| compound | case | functional | remark | segregation energy per solute, mean, from its most favourable site in bulk Rh (negative if bound) [eV] |
|---|---|---|---|---|
| N at the asymmetric 52.2° grain boundary (3 -4 0)/(2 -11 10) (Σ75) in fcc Rh | lowest arrangement found, 3.69 solute atoms per nm² | r2SCAN | not checked against measurements; the solute changed the boundary's structure; a lower structure may exist | -1.34 |